Task: estimate the DD-RSH-CAM result for the N_i defect in zinc-blende SiC (remark: a lower state may be missing; this method missed its lab check on levels).
Answer: emission bandwidth at 300 K for hole capture by a center of charge 0 0.55 eV

Q: What does HSE06 give for the Pb_Ga defect in zinc indium gallium oxide (ZnInGaO4) (space group R3m, No. 160) (remark: a lower state may be missing; a charge may not be stable; this method missed its lab check on levels)?
A: The emission bandwidth at 300 K for hole capture by a center of charge 0 is 0.64 eV.

Task: estimate the HSE06 result for the Ag_Ti defect in rutile TiO2.
Answer: emission bandwidth at 300 K for hole capture by a center of charge -3 0.60 eV

Task: estimate the DD-RSH-CAM result for the Cu_Cd defect in zinc-blende CdTe (remark: this method missed its lab check on levels).
Answer: luminescence band width at 300 K for capture of an electron by the defect with charge 0 0.25 eV